DFT results

hybrid DFT (HSE06) run on O at an interstitial site in low-density amorphous InGaZnO4, ρ = 5.24 g cm⁻³ (remark: a learned potential made the glass; not checked against measurements, and a related check on crystals missed) finished: spread (1σ) of the 0/-2 defect transition level over sites = 0.19 eV, standard deviation across defect sites of the 0/-2 thermodynamic transition level measured from the valence band edge = 0.21 eV